At the PBEsol ΔSCF on r²SCAN+rVV10 geometries level, a surface Al atom (bonded to 3 O and F, and to F of the adsorbate; 3.2 Å below the adsorbate-free surface's top heavy atom) beside reacted F2 (split into 2 × F (on Al)) on a-Al₂O₃ with F coverage of 7.2 nm⁻² (surface coverage 0.90 nm⁻²) (remark: its lab check passed, but had no case like this; one small patch, and a learned potential made the glass; the surface is metastable, as it has a lower form; its calibration, in a metal, may not carry over; other products may be lower) shows a core-level Al 2p3/2 binding energy (from the vacuum level of the adsorbate-free surface, calibrated to one measured line) of 81.73 eV.